Calculated properties

TlKAs$_2$F$_{12}$ in P-1, no. 2 by DFT (r2SCAN) -> computed minimum direct band gap 5.597 eV
WAg in Pm-3m, no. 221, at p = 4 GPa by DFT (PBE) -> average DOS within approximately ±0.2 eV of the Fermi level 1.248 states/eV per atom, average electron speed at the Fermi level 3.796 10⁵ m/s